free-standing β-Ga2O3 (010) slab (C2/m phase) with 10 cation layers, indexed on a 12.2 × 3.0 × 5.8 Å cell, with 3 NH3 taken up on each face per 69 Å² cell; r2SCAN+rVV10 (remark: not checked against measurements); mean bond length of NH2 bound to 2 cations (at the surface) 1.98 Å; mean Bader charge of NH2 bound to 2 cations (at the surface) -0.47 e; mean bond length of NH3 bound to 1 cation (at the surface) 2.08 Å; mean Bader charge of NH3 bound to 1 cation (at the surface) 0.08 e; mean bond length of O bound to 2 cations (at the surface) 1.86 Å; mean Bader charge of O bound to 2 cations (at the surface) -1.29 e